Computed values

GGA-PBEsol predicts that CaCdZn2Te4 (space group P-4m2) (remark: without LO-TO splitting) has a highest zone-center phonon of 234 cm-1.
r²SCAN gives CsSnH2Br (space group Cm) (remark: without LO-TO splitting) a highest zone-center phonon of 1591 cm-1.
GGA-PBEsol gives Ti3Pd5 (space group P4/mmm) (-1.6% isotropic strain within the (110) plane) (remark: without LO-TO splitting) a highest zone-center phonon of 280 cm-1.
GGA-PBEsol gives LiSi2P3 (space group Imm2) (+2.25% [001]/[100] shear strain) (remark: without LO-TO splitting) a highest zone-center phonon of 518 cm-1.
PET-OMat-S (machine-learned potential) predicts that Hf6Nb2WIn3 (space group Cmmm) (remark: without LO-TO splitting) has a highest zone-center phonon of 182 cm-1.
SevenNet-l3i5 (machine-learned potential) predicts that Ag2CuPbTe4 (space group I-42m) (remark: without LO-TO splitting) has a highest zone-center phonon of 166 cm-1.
r²SCAN gives cubic CaSiO3 perovskite (space group Pm-3m) (+3% biaxial strain in the (110) plane) (remark: without LO-TO splitting) a highest zone-center phonon of 715 cm-1.
r²SCAN predicts that Hf3Sb (space group Pm-3n) (remark: without LO-TO splitting) has a highest zone-center phonon of 202 cm-1.